Gd2B (R-3m) by PBEsol+U → total magnetic moment per atom 5.31 μ_B/atom
MgCa5Te6 (P31m) by PET-OMAD-S (machine-learned potential) (remark: doubtful) → E_form -1.38 eV/atom
RhCu2Zn4 (I4/mmm), on the lattice of RhPt2Zn4 by DFT (PBEsol) → density of electronic states g(E) within roughly 0.2 eV on either side of the Fermi level 0.321 states/eV per atom
CuHfY (P4/nmm) by MACE-MPA-0 (machine-learned potential) → bulk modulus 74 GPa
AlLiSiO4 (I-4) by DFT (PBEsol) → lowest q = 0 optical phonon frequency ν_opt (minus sign if imaginary) 229.6 1/cm, average ε_∞ 2.609, average lattice thermal conductivity at 300 K 11.90 W/m-K, κ_L perpendicular to c at 300 K 11.16 W/m-K, c-axis phonon thermal conductivity κ_ph at T = 300 K 13.36 W/m-K, mean κ_lat of the monoisotopic crystal at T = 300 K 12.01 W/m-K
Sn2GePb9 (P3m1) by DFT-LDA → C33 68.18 GPa, C44 13.39 GPa, VRH Poisson's ratio 0.323, longitudinal sound velocity v_l (polycrystalline) 2.604 km/s, polycrystalline transverse sound velocity 1.331 km/s, elastic Debye temperature θ_D 135.7 K
TiSiC2 (Pmn21) by BEEF-vdW → E_form -0.15 eV/atom
tetragonal PTO by r2SCAN meta-GGA → average ε_∞ 5.941, static refractive index n(0) averaged over directions 2.438, double refraction (n_e − n_o) -0.065 [observed: electronic permittivity = 6.25, refractive index = 2.668 (ceramic, at 633 nm)]